DFT results

| compound | symmetry | functional | mean atomic volume [Å³ per atom] |
|---|---|---|---|
| Nb2Co3Cu | R-3m, No. 166 | SevenNet-l3i5 (machine-learned potential) | 13.2 |